{"formula": "w-aluminium nitride", "case": "complex of a vacancy on the N sublattice and Si at the Al position, charge -1, spin 1/2, about Cs symmetry, nucleus: Al with 3 N at 2.00 to 2.01 Å, with the most spin", "xc": "HSE06 hybrid DFT", "remark": "the isotropic part lacks core polarization", "²⁷Al isotropic hyperfine coupling constant [MHz]": 48.7, "axial part b of the aluminum-27 hyperfine interaction (A∥ = A_iso + 2b) [MHz]": 12.0}
{"formula": "α-Al2O3", "sg": "R-3c", "case": "Na on Al's site, charge -1, spin 1/2, about C1 symmetry, nucleus: Al with 6 O at 1.86 to 1.97 Å, 2.92 Å from the atom with the most spin", "xc": "HSE06 hybrid DFT", "remark": "the isotropic part lacks core polarization", "²⁷Al isotropic hyperfine coupling constant [MHz]": -6.60, "axial part b of the aluminum-27 hyperfine interaction (A∥ = A_iso + 2b) [MHz]": 0.69}